Computed values

ωB97M-V//r²SCAN+rVV10 gives HBr on the (101) surface of α-cristobalite SiO2 carrying 4.9 OCH3 groups per nm² (coverage 0.61 per nm², reacted: split into CH3Br (with CH3 from the surface, unbound) and H (on O), 1 Br-H bond opened) (remark: not checked against measurements; other products may be lower) a reactive adsorption energy from the gas (negative if exothermic) of -0.77 eV.